Calculated properties

| Crystal | Case | Functional | Remark | A_iso(¹⁷⁷Hf) [MHz] | ¹⁷⁷Hf dipolar HFC A_dip (A∥ = A_iso + 2A_dip) [MHz] |
|---|---|---|---|---|---|
| ferroelectric orthorhombic HfO2 | vacancy on the Hf sublattice, charge -3, spin 1/2, about C1 symmetry, nucleus: Hf with 7 O at 2.02 to 2.24 Å, 2.11 Å from the atom with the most spin | HSE06 | this charge is never the stable one; the electron may be partly the host's own; the isotropic part lacks core polarization | -21.1 | 1.02 |